r²SCAN predicts that MnTiF6 [Fm-3m] has a formation energy of -3.42 eV per atom.
HSE06 predicts that NiAs-type scandium monotelluride has a calculated band gap of 0.00 eV.
HSE06 gives Pb substituting for Al (site 2 of 3) in Al3B2P5 [R3m] (1 in 9) (remark: doubtful: it includes the strain energy of another functional's geometry) a substitution energy of 3.68 eV.
r²SCAN gives the (100) surface of MgHg2Se3 [Imm2] (10.8 Å film) an electron affinity of 4.54 eV.
PBEsol predicts that hexagonal La6GaSn2(10-10) [P-62m] (7.1-Å-thick slab) has a surface energy of 0.99 J/m².
HSE06 gives orthorhombic HfSi2C3 [Imm2] a density of 6.279 g/cm³, a mean distance to the nearest neighbour of 1.924 Å and a mean distance from Hf to its 4 nearest neighbours of 2.153 Å.
PBEsol gives hexagonal Ti3Mo3Ge2Si [P-62m] a calculated band gap of 0.00 eV.
PBEsol+DMFT gives orthorhombic Fe4Co3Ni [Pmmm] a calculated band gap of 0.00 eV.
r²SCAN gives orthorhombic Ba2Bi2LiAgS2Se4 [Amm2] a hole mass (harmonic mean over directions) of 0.407 m_e and an energy of mixing from BaBiLiSSe2 and BaBiAgSSe2 in the Cmcm structure of -1.524 meV/atom.
HISS predicts that the (11-20) surface of ZnInAsSe [R3m] (8.3 Å film) (remark: doubtful: it includes the strain energy of another functional's geometry) has a surface energy of 0.48 J/m².
PBEsol gives orthorhombic Hf3Rh2CuGaAl2 [Amm2] a formation energy of -0.72 eV per atom.
BLYP predicts that cubic NbIr3(311) [Pm-3m] (4.7-Å-thick slab) (remark: doubtful: it includes the strain energy of another functional's geometry) has a surface energy of 2.49 J/m².